Calculated properties

Formula, Space group, Method, Volume per atom [A^3/atom]
orthorhombic intermetallic CrMn₆Al₅, Cmmm, r2SCAN, 13.7